| crystal | symmetry | system | functional | remark | result |
|---|---|---|---|---|---|
| Sc<sub>4</sub>ZrPd<sub>5</sub> (1 1 0) surface | P4/mmm | 6.8 Å thin film | DFT-HSE06 | - | density of states N(E) averaged over approximately E<sub>F</sub> ± 0.2 eV 0.514 states/eV per atom |
| Hf<sub>4</sub>Se | - | thin film exposing the (100) face, ~8 Å thick | DFT-r2SCAN | - | density of states N(E) averaged over approximately E<sub>F</sub> ± 0.2 eV 1.130 states/eV per atom |
| CaPtSiGe2 | I4mm | (100) surface, 17.4 Å film | MVS | - | density of states N(E) averaged over approximately E<sub>F</sub> ± 0.2 eV 0.296 states/eV per atom |
| YPt<sub>2</sub>Sn | P6<sub>3</sub>/mmc | - | DFT-r2SCAN | - | density of states N(E) averaged over approximately E<sub>F</sub> ± 0.2 eV 0.414 states/eV per atom |
| Hf<sub>2</sub>Zr<sub>2</sub>N<sub>3</sub> | C2/m | - | DFT-PBEsol | - | density of states N(E) averaged over approximately E<sub>F</sub> ± 0.2 eV 0.359 states/eV per atom; G<sub>Hill</sub> 119.6 GPa; E<sub>Hill</sub> 304.1 GPa; ν<sub>H</sub> 0.272; aggregate compressional wave velocity V<sub>P</sub> 6.056 km s⁻¹; S-wave velocity of the polycrystalline material 3.392 km s⁻¹ |
| Rh2O3(II)-type ferric oxide (1 0 0) surface | - | 13.8 Å thin film | DFT-r2SCAN | - | density of states N(E) averaged over approximately E<sub>F</sub> ± 0.2 eV 0.345 states/eV per atom; electron spin polarization in an energy window around E<sub>F</sub> -75.46 %; maximum local spin moment 4.066 μB |
| SrAu<sub>2</sub>Al<sub>2</sub> (1 0 0) surface | I4/mmm | 6.5 Å thin film | DFT-HSE06 | - | density of states N(E) averaged over approximately E<sub>F</sub> ± 0.2 eV 0.401 states/eV per atom |
| Ba<sub>2</sub>PtSi | Amm2 | - | DFT-r2SCAN | - | density of states N(E) averaged over approximately E<sub>F</sub> ± 0.2 eV 0.493 states/eV per atom |
| SrAgZn<sub>2</sub>In (1 0 0) surface | Imm2 | 8.6 Å thin film | DFT-PBEsol | - | density of states N(E) averaged over approximately E<sub>F</sub> ± 0.2 eV 0.601 states/eV per atom |
| MgGa<sub>5</sub> (1 1 0) surface | C2/m | 11.0 Å thin film | DFT-r2SCAN | doubtful | density of states N(E) averaged over approximately E<sub>F</sub> ± 0.2 eV 0.340 states/eV per atom |
| Sc<sub>2</sub>IrAl (1 1 0) surface | P4/mmm | 7.0 Å thin film | DFT-PBEsol | - | density of states N(E) averaged over approximately E<sub>F</sub> ± 0.2 eV 0.665 states/eV per atom |
| TaPd<sub>2</sub> | - | thin film exposing the (001) face, approx. thickness 12 Å, Pt instead of the outermost Pd | DFT-HSE06 | - | density of states N(E) averaged over approximately E<sub>F</sub> ± 0.2 eV 0.526 states/eV per atom |
| MoRuNi | - | thin film exposing the (010) face, thickness ≈ 8 Å, indices referred to the ordered cell, Cu substituted for the outermost Ni | DFT-PBEsol | - | density of states N(E) averaged over approximately E<sub>F</sub> ± 0.2 eV 0.783 states/eV per atom |
| AuAg<sub>2</sub>In (1 0 0) surface | I-4m2 | 4.2 Å thin film | DFT-r2SCAN | doubtful | density of states N(E) averaged over approximately E<sub>F</sub> ± 0.2 eV 0.292 states/eV per atom |
| AuCu<sub>4</sub> (1 1 0) surface | I4/m | 4.1 Å thin film | DFT-r2SCAN | - | density of states N(E) averaged over approximately E<sub>F</sub> ± 0.2 eV 0.265 states/eV per atom |
| PdIn2 | - | (111) film, about 7 Å thick, with Zn for the outermost In | DFT-r2SCAN | doubtful | density of states N(E) averaged over approximately E<sub>F</sub> ± 0.2 eV 0.350 states/eV per atom |
| IrRhPd (10-10) surface | P-3m1 | 4.7 Å thin film | r²SCAN+SOC | - | density of states N(E) averaged over approximately E<sub>F</sub> ± 0.2 eV 1.457 states/eV per atom |
| MoAl (1 0 0) surface | P4/nmm | 6.4 Å thin film | vdW-DF-cx | - | density of states N(E) averaged over approximately E<sub>F</sub> ± 0.2 eV 0.906 states/eV per atom |
| YTaAl (1 0 0) surface | P4/nmm | 4.1 Å thin film | r²SCAN+SOC | - | density of states N(E) averaged over approximately E<sub>F</sub> ± 0.2 eV 0.870 states/eV per atom |
| V<sub>8</sub>Au (1 0 1) surface | I4/mmm | 11.6 Å thin film | MS0 | - | density of states N(E) averaged over approximately E<sub>F</sub> ± 0.2 eV 1.164 states/eV per atom |
| V<sub>3</sub>Ag<sub>2</sub> (1 1 0) surface | I4/mmm | 8.5 Å thin film | BEEF-vdW | - | density of states N(E) averaged over approximately E<sub>F</sub> ± 0.2 eV 0.842 states/eV per atom |
| ordered ScTa<sub>0.5</sub>Nb<sub>0.5</sub>Ge | - | thin film exposing the (001) face, approx. thickness 15 Å, Zr instead of the outermost Sc | DFT-PBEsol | - | density of states N(E) averaged over approximately E<sub>F</sub> ± 0.2 eV 1.070 states/eV per atom |
| FeCo5 | P-3m1 | (10-10) surface, 6.8 Å film | DFT-r2SCAN | doubtful: the cells may differ in a second way, such as a distortion that only some of them made, so their differences needn't come from the stated change | density of states N(E) averaged over approximately E<sub>F</sub> ± 0.2 eV 0.931 states/eV per atom; electron spin polarization in an energy window around E<sub>F</sub> -73.04 %; maximum local spin moment 2.759 μB |
| MgY2Rh3 | P-3m1 | (10-10) surface, 12.1 Å film | r²SCAN+SOC | doubtful | density of states N(E) averaged over approximately E<sub>F</sub> ± 0.2 eV 0.359 states/eV per atom |
| MgY<sub>2</sub>Ag | - | thin film exposing the (110) face, ~10 Å thick | MS-B86bl | - | density of states N(E) averaged over approximately E<sub>F</sub> ± 0.2 eV 0.965 states/eV per atom |
| Y<sub>3</sub>Ag<sub>2</sub>Si<sub>4</sub> (0 1 0) surface | C2/m | 4.2 Å thin film | DFT-r2SCAN | - | density of states N(E) averaged over approximately E<sub>F</sub> ± 0.2 eV 0.439 states/eV per atom |
| NiAuSnSb (11-20) surface | P3m1 | 4.1 Å thin film | optB86b-vdW | - | density of states N(E) averaged over approximately E<sub>F</sub> ± 0.2 eV 0.587 states/eV per atom |
| Y4CoPd | C2/c | (010) surface, 13.1 Å film | DFT-HSE06 | - | density of states N(E) averaged over approximately E<sub>F</sub> ± 0.2 eV 0.882 states/eV per atom |
| Ca<sub>2</sub>YZn<sub>3</sub> (1 1 0) surface | P4/mmm | 5.0 Å thin film | DFT (LDA) | - | density of states N(E) averaged over approximately E<sub>F</sub> ± 0.2 eV 0.865 states/eV per atom |
| LaSn | Cmcm | - | DFT-r2SCAN | - | density of states N(E) averaged over approximately E<sub>F</sub> ± 0.2 eV 0.744 states/eV per atom; mean Fermi speed 3.374 10⁵ m/s |
| Ru4Rh3Ni | P-6m2 | (11-20) surface, 5.4 Å film | DFT-r2SCAN | - | density of states N(E) averaged over approximately E<sub>F</sub> ± 0.2 eV 1.264 states/eV per atom; electron spin polarization in an energy window around E<sub>F</sub> -12.99 %; maximum local spin moment 1.004 μB |
| Pd<sub>5</sub>Au<sub>4</sub>Ag<sub>2</sub> (1 0 0) surface | P-1 | 14.3 Å thin film | HSEsol | - | density of states N(E) averaged over approximately E<sub>F</sub> ± 0.2 eV 0.238 states/eV per atom |